DFT results

| Compound | Symmetry | Method | Bulk modulus [GPa] |
|---|---|---|---|
| CaBi4Ti4O15 | Cmc21 | DFT (r2SCAN) | 93 |
| hexagonal InPdZn2 | P63/mmc | DFT (r2SCAN) | 102 |
| tetragonal Be2CuGaS4 | I-42m | DFT (r2SCAN) | 92 |
| tetragonal Ba2S2Te2Zr | I4/mmm | r2SCAN+rVV10 | 51 |
| Ti2FeCoIr2Ga2 | P-4m2 | DFT (r2SCAN) | 221 |
| orthorhombic BaMgS3Sr | Pnma | r2SCAN+rVV10 | 50 |
| YNi6Si6 | P-4b2 | DFT (r2SCAN) | 183 |
| Ni3(SeO3)3·H2O | P-1 | r2SCAN+U | 47 |